Simulation summary

CaF2 in Fm-3m, P on F's site by DD-RSH-CAM → distance between P and its nearest neighbor F in the +6 charge state 1.57 Å, P off-site displacement, q = +6 0.00 Å, distance between P and its nearest neighbor F in the +4 charge state 1.59 Å, P off-site displacement, q = +4 1.94 Å, distance between P and its nearest neighbor F in the +2 charge state 1.67 Å, P off-site displacement, q = +2 0.26 Å